First-principles data

According to DFT-PBEsol, the band of the umbrella of CH3 bonded to Si (2 modes per cell) at the reacting site after the step O-H* + SiMe3(OEt) → O-SiMe2(OEt)* + CH4 on alpha-cristobalite SiO2 (101) surface carrying 4.9 × 10¹⁴ single silanols/cm² (1.6 nm² cell) (remark: not checked against measurements; the product may have lower forms; rough, from few k-points) has an IR intensity per cell summed over both in-plane directions of 69 km/mol. At the rev-vdW-DF2 level, the band of the scissor of CH2 bonded to C and Ru (mixed with the antisymmetric deformation of CH3 bonded to C; 2 modes per cell) at the reacting site after the step Ru(dmbd)(CO)3 → Ru(dmbd)(CO)2* + CO (dmbd = 2,3-dimethylbutadiene) on β-Si3N4(0001) with NH2 and NH coverages of 6.0 and 6.0 nm⁻² (1.5 nm² cell) (remark: not checked against measurements; the product may have lower forms) shows an out-of-plane IR intensity per cell of 0.6 km/mol. According to DFT-PBEsol, the band of the Ge-Cl stretch of Cl bonded to Ge (one mode per cell) at the reacting site after the step SiH2Cl2(g) → SiH2Cl* + Cl* (at two bonded surface atoms (bare Ge and bare Ge)) on otherwise H-saturated Si(110) surface (1.3 nm² cell) (remark: not checked against measurements; the product may have lower forms; less sure, as it couples to atoms that were held) has an out-of-plane IR intensity per cell of 2.0 km/mol. At the rev-vdW-DF2 level, the band of the umbrella of CH3 bonded to Al (one mode per cell) at the reacting site after the step AlMe2* → AlMe* + Me* (earlier: AlMe3 monomer dissociates at its bond to Me) on bare amorphous InGaZnO4 (1.2 nm² cell) (remark: not checked against measurements; one small patch, and a learned potential made the glass; the product may have lower forms) shows an out-of-plane IR intensity per cell of 4.6 km/mol.